Simulation summary

r2SCAN+rVV10 gives the reaction In-O + H2S → In-SH + H-O of one molecule with one In-O bond in amorphous In2O3 (at one 2.15 Å bond picked as typical, with the attacked In bonded to 6 O, and the leaving O to 3 In at angles of 90° and 119° to the bond) (remark: a learned potential made the glass; other bonds change too; the molecule falls apart with no barrier) a ΔE_ZPE for the reaction (starting from the free gas and the empty glass) of 0.22 eV. binary-encounter-Bethe (BEB) theory on G0W0 levels//ωB97X-D3(BJ) gives gaseous Hf(OH) (name: hydroxohafnium) (remark: not checked against measurements) an electron-impact ionization rate constant (Maxwellian EEDF, Te = 2 eV) of 2.5e-15 m³/s, an electron-impact ionization rate constant (Maxwellian EEDF, Te = 3 eV) of 1e-14 m³/s, an electron-impact ionization rate constant (Maxwellian EEDF, Te = 5 eV) of 3.5e-14 m³/s and an electron-impact ionization rate constant (Maxwellian EEDF, Te = 10 eV) of 1.1e-13 m³/s. ωB97M-V//ωB97X-D3(BJ) gives the gas-phase silylation TaCp(CO)4 + SiH4 → Ta(SiH3)(CO)4 + CpH (remark: not checked against measurements; an atom bridges the metal and another atom in the product) a ΔH of reaction at 298 K of 289.4 kJ/mol, a ΔG_rxn (100 °C, 1 bar) of 274.0 kJ/mol, a ΔG_rxn (200 °C, 1 bar) of 269.5 kJ/mol, a ΔG_rxn (300 °C, 1 bar) of 264.9 kJ/mol and a ΔG_rxn (400 °C, 1 bar) of 260.3 kJ/mol. r2SCAN on HSE06 geometries gives a complex of an Y-on-Hf substitution and an Al-on-Hf substitution in monoclinic hafnium oxide (space group P21/c) (charge -1, spin 1/2, about C1 symmetry, nucleus: Hf with 7 O at 2.07 to 2.21 Å, 3.17 Å from the atom with the most spin) (remark: this charge is never the stable one) a site spin magnetisation (Voronoi-cell integration) of -0.005 electrons.